With r2SCAN+D3(BJ), we obtain for stannite CZTSe (under biaxial strain of +1% in the (110) plane) an E_strain of 1.646 meV/atom and an avg. in-plane stress (+ = tension) of 1.166 GPa.

Calculations on alpha′-Ag3In [Pm-3m] (+2.25% shear strain between [001] and [110]) with GGA-PBEsol (remark: doubtful) yield an E_strain of 0.207 meV/atom.

Calculations on Sr2Ru2NiIrAs4 [C222] (-1.2% biaxial strain in the (010) plane) with PET-OMat-S (machine-learned potential) yield an E_strain of 2.231 meV/atom and an avg. in-plane stress (+ = tension) of -1.512 GPa.

With GFN1-xTB (tight binding), we obtain for ordered Ge₀.₂₅Sn₀.₆₂₅Si₀.₁₂₅ [#35] (under biaxial strain of +3% in the (001) plane) (remark: doubtful: it relaxed to a cell whose proportions differ from the given one's by over 8%) an E_strain of 7.554 meV/atom and an avg. in-plane stress (+ = tension) of 1.210 GPa.

With N12, we obtain for Be₄Se₃O [#215] (uniaxial strain ∥ [110]: -1%) an E_strain of 0.868 meV/atom and a uniaxial stress σ (positive in tension) of -1.921 GPa.

Calculations on SnGe3S4 [Pm] (+2.4% biaxial strain in the (001) plane) with rVV10 yield an E_strain of 6.432 meV/atom and an avg. in-plane stress (+ = tension) of 1.736 GPa.

With optB86b-vdW, we obtain for Sb₂Se₂Te [#160] (uniaxial strain ∥ [0001]: -1%) an E_strain of 0.330 meV/atom and a uniaxial stress σ (positive in tension) of -0.333 GPa.

Calculations on Mg2ZnCdTe4 [Pm] (+2.4% biaxial strain in the (001) plane) with OFR2 yield an E_strain of 6.581 meV/atom and an avg. in-plane stress (+ = tension) of 1.517 GPa.

Calculations on WSSe [#164] (under biaxial strain of -1.6% in the (0001) plane) with rev-vdW-DF2 yield an E_strain of 8.713 meV/atom and an avg. in-plane stress (+ = tension) of -4.349 GPa.

With r²SCAN, we obtain for CsHF [#12] (uniaxial strain ∥ [100]: +0.75%) (remark: doubtful) an E_strain of 0.164 meV/atom and a uniaxial stress σ (positive in tension) of 0.289 GPa.

Calculations on ordered ZnS₀.₂₅Se₀.₇₅ [#121] (uniaxial strain ∥ [001]: -1%) with Stillinger-Weber (force field) yield an E_strain of 0.485 meV/atom and a uniaxial stress σ (positive in tension) of -0.694 GPa.

Calculations on CdIrSr₂ [#8] (+2.25% biaxial strain parallel to (001), zero out-of-plane strain) with MACE-MPA-0 (machine-learned potential) yield an E_strain of 9.739 meV/atom and an avg. in-plane stress (+ = tension) of 1.808 GPa.

Calculations on 2H-SiC [P63mc] (+2.4% biaxial strain in the (11-20) plane, other dimensions held) with WC yield an E_strain of 20.57 meV/atom and an avg. in-plane stress (+ = tension) of 12.40 GPa.

Calculations on ZnGeN2 [I-42d] (+1% biaxial strain in the (001) plane, other dimensions held) with PET-OMat-S+D3(BJ) (machine-learned potential) yield an E_strain of 2.582 meV/atom and an avg. in-plane stress (+ = tension) of 3.515 GPa.

With GGA-PBEsol, we obtain for MgBaS₂O₈ [#148] (under biaxial strain of -1.2% in the (10-10) plane) an E_strain of 1.224 meV/atom and an avg. in-plane stress (+ = tension) of -1.322 GPa.

Calculations on α-GeTe [R3m] (-1.6% biaxial strain in the (10-10) plane) with mBEEF yield an E_strain of 3.583 meV/atom and an avg. in-plane stress (+ = tension) of -1.286 GPa.

With rigid-ion Morse (force field), we obtain for 2H-CuAlO2 [P63/mmc] (+2% biaxial strain in the (11-20) plane) an E_strain of 12.28 meV/atom and an avg. in-plane stress (+ = tension) of 9.510 GPa.

With GFN1-xTB (tight binding), we obtain for Ga3AlPAs3 [Amm2] (+1.5% biaxial strain in the (001) plane) an E_strain of 2.574 meV/atom and an avg. in-plane stress (+ = tension) of 1.182 GPa.

With r2SCAN+D3(BJ), we obtain for SrBiAsO6 [P312] (+2.4% biaxial strain in the (0001) plane) an E_strain of 14.17 meV/atom and an avg. in-plane stress (+ = tension) of 6.596 GPa.

Calculations on HgNa₂SiS₄ [#121] (uniaxial strain ∥ [110]: -4.5%) with r²SCAN yield an E_strain of 10.13 meV/atom and a uniaxial stress σ (positive in tension) of -2.967 GPa.

Calculations on Ge₃Si₆C [#8] (uniaxial strain ∥ [001]: -1.5%) with GGA-PBEsol yield an E_strain of 2.537 meV/atom and a uniaxial stress σ (positive in tension) of -2.896 GPa.

With GGA-PBEsol, we obtain for K2NiF4-type barium orthostannate (uniaxial strain ∥ [110]: -1%) an E_strain of 0.780 meV/atom and a uniaxial stress σ (positive in tension) of -1.551 GPa.

Calculations on bismuth oxyselenide (Bi₂O₂Se) [#139] (uniaxial strain ∥ [100]: +0.5%) with GAM yield an E_strain of 0.119 meV/atom and a uniaxial stress σ (positive in tension) of 0.530 GPa.

Calculations on BaSi2 [P4332] (+2% biaxial strain in the (111) plane) with LDA yield an E_strain of 8.064 meV/atom and an avg. in-plane stress (+ = tension) of 2.584 GPa.

With BLYP, we obtain for HfSeH₂ [#160] (under biaxial strain of -2.25% in the (0001) plane) an E_strain of 11.39 meV/atom and an avg. in-plane stress (+ = tension) of -6.475 GPa.

With PET-OMat-S (machine-learned potential), we obtain for Ru₂LaSi₂N [#139] (+3% axial strain along [110] at fixed cross-section) an E_strain of 10.51 meV/atom and a uniaxial stress σ (positive in tension) of 6.757 GPa.

Calculations on 2H-gallium phosphide (under biaxial strain of -1.5% in the (10-10) plane) with GFN1-xTB (tight binding) yield an E_strain of 4.660 meV/atom and an avg. in-plane stress (+ = tension) of -2.250 GPa.

With PET-OMat-S (machine-learned potential), we obtain for TaCu2In [Fm-3m] (+1% biaxial strain in the (110) plane) an E_strain of 1.988 meV/atom and an avg. in-plane stress (+ = tension) of 1.996 GPa.

Calculations on BaO2 [Cmcm] (-2.4% uniaxial strain along [010]) with SevenNet-l3i5 (machine-learned potential) yield an E_strain of 0.311 meV/atom and a uniaxial stress σ (positive in tension) of -0.182 GPa.

Calculations on HfPtSi [F-43m] (-1% uniaxial strain along [001]) with LDA yield an E_strain of 0.857 meV/atom and a uniaxial stress σ (positive in tension) of -1.505 GPa.

With r²SCAN, we obtain for AgZn2InO4 [I-42m] (-3% uniaxial strain along [110]) an E_strain of 2.991 meV/atom and a uniaxial stress σ (positive in tension) of -2.321 GPa.

Calculations on Cu₈Ag [#139] (+2.4% biaxial strain parallel to (001), zero out-of-plane strain) with GGA-PBEsol yield an E_strain of 13.07 meV/atom and an avg. in-plane stress (+ = tension) of 7.007 GPa.